DFT results

We ran LDA on CaMg₂NSb (space group P4/mmm, tetragonal) and found that its formation energy is -0.97 eV/atom. We ran HSE06 on Cs₂Cd₂SPo₂ (space group C2/m, monoclinic) (+3% uniaxial strain along [001]) and found that its calculated Eg^dir is 1.707 eV, its strain energy per atom is 1.525 meV atom⁻¹ and its σ (uniaxial, tension positive) is 0.420 GPa. We ran r²SCAN on ScHf₄Ti (space group Amm2, orthorhombic) and found that its longest Hf–neighbour distance in the first coordination sphere is 3.237 angstrom. When W2Al (space group I4/mmm) is calculated with PET-MAD-S 1.6 (machine-learned potential), the cell volume per atom is 15.5 Å³ per atom. We ran mTASK on CeSnO₄ (space group P4/nmm, tetragonal) (2 + 2 superlattice) and found that its hole conductivity effective mass (directional harmonic mean) is 1.241 m0. We ran r²SCAN on ScIrCoGa (space group F4̄3m, cubic) and found that its cell length a is 6.090 angstrom, its crystallographic density Dx is 10.76 g/cm^3 and its average distance from each atom to its closest neighbor is 2.637 angstrom. When FePTe (space group P2₁/c, monoclinic) is calculated with GW (G₀W₀@HSE06), the calculated energy gap is 1.75 eV. We ran PBEsol on ZrSnC2 (space group P3m1) (remark: without LO-TO splitting) and found that its highest phonon wavenumber at q = 0 (without LO–TO splitting) is 597 cm-1.